Boltzmann equation in r2SCAN+U run on FeTi2O2(PO4)2 (P21/c) finished: relative contribution of phonon coherences to the lattice thermal conductivity at 300 K (BTE, r2SCAN+U) = 17.72 %, average phonon linewidth-to-frequency ratio at 300 K from the Boltzmann transport equation with r2SCAN+U = 2.20 %